Crystal & Space group & Case & Functional & Surface energy γ [J/m^2] \\
\hline
LaGaSn & P3m1 & (11-20) surface & r²SCAN+rVV10 & 1.13 \\